Simulation summary

Compound	Space group	System	Method	Surface energy [J/m2]
T2-MgAl<sub>2</sub>C<sub>2</sub>	#164	(10-11) face, 5.2 Å film	DFT (PBE)	1.43
NbH	I4/mmm	(001) surface, 9.8 Å film	PET-MAD-S 1.6 (machine-learned potential)	2.64